Ga3Al4As7 (I-4m2), In substituting for Ga (site 1 of 2), 1 in 6 by DFT (r2SCAN) → ΔE_sub 0.27 eV
Ga3InAs2Sb2 (C2) by DFT (r2SCAN) → lattice parameter a 13.34 Å, b 6.018 Å, cell length c 6.021 Å
Al3Ag4 (R3m), (11-20) facet, 7.3 Å film by hybrid DFT (HSE06) → work function 4.24 eV
Ti3TaCo8 (P-4m2) by DFT (PBEsol) → lattice parameter a 4.650 Å, cell length c 6.575 Å
PtCoMnV (P-1) by DFT (r2SCAN) (remark: doubtful) → calculated band gap Eg 0.00 eV
Ni4IrSc5 (P4/mmm) by DFT (PBEsol) (remark: without LO-TO splitting) → ω_max(Γ) 314 cm^-1
PdLa3 (Cmcm), neutral Pd vacancy defect (VPd), 24-atom cell, Pd-rich by PET-MAD-S 1.6 (machine-learned potential) → ΔEf 1.98 eV
TaWO4 (Cm) by rVV10 (remark: without LO-TO splitting) → ω_max(Γ) 693 cm^-1
Sc2YTe4 (C2/m), (001) facet, 19.2 Å film by r2SCAN+SOC → average DOS within approximately ±0.2 eV of the Fermi level 0.519 states/eV per atom
Al3NiTi2 (P63/mmc) by DFT (r2SCAN) (remark: doubtful) → single-crystal elastic constant C44 102.3 GPa, VRH Poisson's ratio 0.196, longitudinal sound velocity vl (polycrystalline) 7.816 km/s, polycrystalline transverse sound velocity 4.805 km/s, θD from the mean sound velocity 642.6 K
ZnNi3Ta2 (P63/mmc) by optB88-vdW → average DOS within approximately ±0.4 eV of the Fermi level 1.079 states/eV per atom
InZnHf2, (110)-oriented film, about 8 Å thick by HISS+SOC → work function 4.02 eV
AlInSb2 (P-4m2), (100) facet, 6.7 Å film by DFT (r2SCAN) → ionization potential 4.89 eV
Zn2RuLa4 (C2/m) by DFT (PBEsol) (remark: without LO-TO splitting) → ω_max(Γ) 205 cm^-1
RuNb3, (010)-oriented film, about 9 Å thick ({110} on the underlying cubic axes), with Ta for the outermost Nb by SG4 → work function 4.56 eV
Mn2ZnO6 (P-31m), (11-20) surface, 9.6 Å film by vdW-DF-cx (remark: doubtful: it includes the strain energy of another functional's geometry) → γ_surf 1.14 J/m²
W4TeS7 (Pm) by r2SCAN+D3(BJ) → D_calc 7.740 g/cm³, mean nearest-neighbor separation 2.435 Å, lattice parameter a 5.806 Å, b 3.238 Å, cell length c 12.43 Å, conventional unit cell angle β 93.52 degrees
Zn3Cd2Mg3S8 (Pm), Ga at the Mg position (GaMg) (site 3 of 3), 1 in 6 by DFT-LDA (remark: doubtful: the moment doesn't fit the electron count, so bands are partly filled on this k-mesh) → net spin magnetic moment per cell 0.621 μB, maximum local spin moment 0.177 μB
Sr5AgZn4 (P4/mmm), (101) surface, 14.9 Å film by DFT (PBEsol) → average DOS within approximately ±0.2 eV of the Fermi level 0.739 states/eV per atom
AlSc4YN6 (Cm), S at the N position (SN) (next to 1 Al, 3 Sc and 2 Y), 1 in 12 by DFT (r2SCAN) → lattice parameter a 16.85 Å, b 3.276 Å, cell length c 5.596 Å, average nearest-neighbor distance at the 6-coordinate dopant site 2.466 Å, volumetric strain based on volume per atom 4.987 %
TaScSr2O6 (C2/m), Re at the Ta position (ReTa), 1 in 4 by DD-r2SCANH (remark: doubtful) → calculated max. energy gap near EF 2.395 eV
CoSe2 (C2/m) by DFT (PBEsol) → average DOS within approximately ±0.2 eV of the Fermi level 0.335 states/eV per atom
MoWTi2Te8 (Pmm2), Cr at the Mo position (CrMo), 1 in 4 by HSEsol → net spin magnetic moment per cell 3.665 μB, maximum local spin moment 3.389 μB
Hf2S3Se (P21/m) by rVV10 (remark: doubtful) → electron effective mass m* 0.56 m₀